Crystal	Symmetry	Case	Method	Remark	Result
the aqueous cleavage of the Si-Si bond of Si(OH)3-SiH2OH (a cluster model of silicon) by F⁻	-	3 further explicit waters, etchant at 1 mol/L, associative path	PBE0-D3(BJ)/SMD//B3LYP-D4	this method missed its lab check	ΔG of the product complex vs. separated reactants (25 °C) -101.4 kJ mol⁻¹
Ru-Al compound RuAl	Pm-3m, No. 221	free-standing 1.04 nm thick (100) film, 7 atomic planes, both outermost planes Al, [011] transport at 300 K	PBEsol + non-self-consistent spin-orbit coupling on rescaled r2SCAN geometries	not checked against measurements	Sharvin conductance per unit width with EF shifted by -0.2 eV 14.0 G₀/nm; Sharvin conductance per unit width with EF shifted by -0.1 eV 12.8 G₀/nm; Sharvin conductance per unit width with EF shifted by +0.1 eV 8.37 G₀/nm; Sharvin conductance per unit width with EF shifted by +0.2 eV 7.88 G₀/nm
Ga-on-Hf substitutional defect near the amorphous HfO2/amorphous InGaZn4O7 heterointerface	-	interface 1, depth 0.7 Å into a-HfO2, 5 oxygen neighbors	TASK	one site in one model; one charge is only metastable; the glass itself may hold the carrier; the same calculation in HSE06 missed its lab check	0/-1 trap level above the valence band edge of amorphous InGaZn4O7 -0.02 eV
TiSi2 (titanium silicide)	Cmcm, No. 63	H(i) defect, another low-energy site, H with 2 Si and 2 Ti neighbors, 1.56 Å from the nearest ideal Si lattice position	r2SCAN	rough, from a coarse k-mesh	V_rel 3.1 Å3
aniline adsorbed on bare monoclinic ZrO2(-111)	-	undissociated, 0.75 molecules/nm²	rev-vdW-DF2//r2SCAN+rVV10	-	E_slab+ads − E_slab − E_ads,free -1.46 eV
amorphous oxide of In and Zn in the atomic ratio 2:1	-	O atom (neighbours In at 2.12 Å (which has 5 O), In at 2.16 Å (5 O), In at 2.20 Å (4 O), In at 2.30 Å (6 O); 2.41 Å from the defect) at an O vacancy (charge +1; the missing O was bonded to 3 In and 1 Zn; nearest metals In at 1.8 Å, In at 2.2 Å, Zn at 2.2 Å, In at 2.8 Å and In at 3.6 Å)	HSE06 on r2SCAN geometries	a learned potential made the glass; it may ionize in a larger cell; this form is never the stable one in HSE06	integrated s spin density within the atom's PAW sphere 0.008 electrons; p-orbital spin population in the atom's PAW sphere 0.045 electrons
Lu3Ir2Ge3 (lutetium iridium germanide)	Cmcm, No. 63	r²SCAN geometry, a < b < c setting	HSE06	-	areal ballistic conductance for transport normal to the (001) plane 0.247 ×10¹⁵ S/m²; areal ballistic conductance for transport normal to the (100) plane 0.361 ×10¹⁵ S/m²; areal ballistic conductance for transport normal to the (010) plane 0.229 ×10¹⁵ S/m²; areal ballistic conductance for transport normal to the (110) plane 0.351 ×10¹⁵ S/m²; areal ballistic conductance for transport normal to the (101) plane 0.357 ×10¹⁵ S/m²; areal ballistic conductance for transport normal to the (011) plane 0.229 ×10¹⁵ S/m²
wurtzite AlN co-doped with Zn (8.33% of cation sites) and Hf (8.33% of cation sites)	-	(0001) growth plane, +3% biaxial strain, disorder represented by a single quasi-random Al40Zn4Hf4N48 supercell	r2SCAN+rVV10	-	effective coordination number of Al 4.0; average bond length lav of Al 1.920 angstrom; effective coordination number of Zn 3.9; average bond length lav of Zn 2.069 angstrom; effective coordination number of Hf 4.1; average bond length lav of Hf 2.065 angstrom
clean (110) surface of tungsten	-	surface W atom (bonded to 10 W, and to C and Mo of the adsorbate; level with the adsorbate-free surface's top heavy atom; one of 3 alike) beside reacted Mo(CO)6 (split into C5MoO5 (on W) and CO (on W)), coverage = 0.88/nm2	r2SCAN on r2SCAN+rVV10 geometries	other products may be lower	ground-state Bader charge of W 0.20 e; Bader charge on core-ionised W, counting the hole's positive charge -0.41 e
the aqueous conversion of [Mn(OH)3(H2O)]⁻ (distorted tetrahedral, sextet) to [Mn(OH)3]⁻ (trigonal planar, sextet)	-	balanced by liquid water	r2SCAN-D4/SMD//B3LYP-D4 with no outer waters	not checked against measurements	standard free energy change ΔG° at 25 °C 11.0 kJ mol⁻¹
loss of one H atom from adsorbed CHCHCHCHCHCH to the Ni(111) surface, leaving CHCHCHCHCHC* and H*	-	-	harmonic transition-state theory on RPBE//rev-vdW-DF2	-	log10(kf/s⁻¹) at 200 °C 7.3; log10(kf/s⁻¹) at 300 °C 8.3; log10(kf/s⁻¹) at 400 °C 9.1; log10 kb (s⁻¹ per site, unit coverages) at 300 °C 8.0
H2O adsorbed on bare monoclinic HfO2(-111)	-	coverage 0.76 per nm², intact	HSE06-D3//r2SCAN+rVV10	at best metastable, as a reacted form is lower in r2SCAN+rVV10	E_slab+ads − E_slab − E_ads,free -1.35 eV
a-SiCN:H with 39 at.% H (modeled as Si36N22C28H54)	-	one HF molecule, min.-energy site, 1 cell, d(center–nearest atom) = 1.75 Å in pristine glass, min. contact d(H···N) = 1.49 Å	PBE0-D3(BJ) on r2SCAN+rVV10 geometries	not checked against measurements; the glass is a bond-switching model; for the intact gas, which may also react with the glass	solution energy (relative to the free gas, negative if bound) -0.73 eV
a-In–Ga–Zn–O with cation ratio In:Ga:Zn = 2:1:1	-	O atom (bonded to 2 In, 1 Ga and 1 Zn; 2.88 Å from the defect) at interstitial H (charge +1; as a hydroxyl; nearest metals Zn at 2.4 Å, Ga at 2.5 Å, In at 2.6 Å, In at 2.7 Å and In at 2.7 Å)	r2SCAN	such values missed their lab check; a learned potential made the glass; the sign means little, as η is near 1	¹⁷O quadrupolar coupling constant C_Q 2.24 MHz; asymmetry parameter η of the electric field gradient tensor 0.97
fluorine-on-oxygen substitutional defect in amorphous indium-gallium-zinc oxide (In:Ga:Zn molar ratio of 5:1:6)	-	O site with Ga–O = 1.84 Å and In–O = 2.06, 2.16 Å before defect formation	r2SCAN	a learned potential made the glass; not checked against measurements; one site in one model; includes a lasting rearrangement of the glass; in a larger cell the conduction band may take its electrons	charge-state transition level (+/-) under the CBM -0.98 eV
a-In–Ga–Zn–O with cation ratio In:Ga:Zn = 1:3:2	-	O atom (bonded to 1 In and 2 Ga at 1.83 to 2.26 Å), pristine, quenched model 7	LAK on r2SCAN geometries	such values missed their lab check; a learned potential made the glass	¹⁷O quadrupolar coupling constant C_Q 5.20 MHz
one Ir adatom at the A step of Ru(0001), the step with a square microfacet	-	-	r2SCAN+rVV10	this method missed its lab check on barriers; the slab's magnetism may be an artefact	migration barrier on the upper terrace, by hopping 0.620 eV; Ea for hopping along the step foot 1.242 eV; barrier for adatom descent by rolling over the step edge, from the upper-edge site 0.977 eV; ES barrier for descent by hopping, E_saddle(step) − E_saddle(terrace) 0.366 eV; step-descent barrier by exchange, from the upper step edge 0.492 eV; ΔEES for the exchange mechanism, ETS(descent) − ETS(terrace) -0.120 eV
H-terminated Al0.25Ga0.75N(0001) apart from the reaction site	-	reaction CH3* + H* → CH4(g) (recombinative desorption) at two neighbouring top atoms (Ga-CH3 and Ga-H), 0.75 ML H coverage, 1.04 nm² surface cell	transition-state theory on HSE06-D3(BJ)//r2SCAN+rVV10	r2SCAN+rVV10 missed its lab check on barriers; one random arrangement of the alloy	log10[k(700 °C)/s⁻¹] -0.3; log10[k(900 °C)/s⁻¹] 2.0; log10[k(1100 °C)/s⁻¹] 3.6
a-Si3N4 with an areal density of 4.3 per nm² for NH2 and 4.3 per nm² for NH	-	reaction NH2* + AcOH → OAc* + NH3 (AcOH = acetic acid), 1.16 nm² supercell	r2SCAN+rVV10	not checked against measurements; its edge-sharing tetrahedra may be unusually reactive; one patch of a glass that a learned potential made; the slab has a lower form	ΔE, separated reactants → adsorbed products -1.01 eV; reaction energy including product desorption, relative to the separated reactants -0.68 eV; by-product desorption energy 0.33 eV
WOCl4/monolayer MoS2, freestanding	-	undissociated, 0.72 molecules/nm²	RPBE-D3//r2SCAN+rVV10	not checked against measurements	E_slab+ads − E_slab − E_ads,free -0.63 eV
free-standing puckered SnSe ML with N at one Se site	-	-	HSE06	the defect holds the carrier little better than the perfect sheet does; an unsure charge correction; such values missed their lab check	charge-state transition level (-/2-) referenced to the VBM 1.74 eV; charge-state transition level (-/2-) under the CBM -0.14 eV; ε(-1/-2) − E_vac -3.04 eV
Ir-Al compound IrAl	Pm-3m, No. 221	slip by [001] on (110), 2% in-plane biaxial compression	r2SCAN	-	magnitude of the slip displacement vector 2.934 angstrom
Be–Se pair (neutral atoms, isolated)	-	lowest electronic state found, relative to the separated-atom limit	scalar-relativistic Hartree-Fock	not checked against measurements	pair interaction energy at an interatomic distance of 0.8 Å 70.21 eV; pair interaction energy at an interatomic distance of 0.9 Å 46.71 eV; pair interaction energy at an interatomic distance of 1 Å 31.33 eV; pair interaction energy at an interatomic distance of 1.1 Å 20.49 eV; pair interaction energy at an interatomic distance of 1.2 Å 12.71 eV; pair interaction energy at an interatomic distance of 1.3 Å 7.280 eV
an O vacancy near the interface of SiO2 on Si(001)	-	0.2 Å into the Si from interface 2, at a site bonded to 2 Si	r2SCAN	one site in one model; shallow levels aren't counted	thermodynamically stable charge state across the entire band gap of Si 0.00 e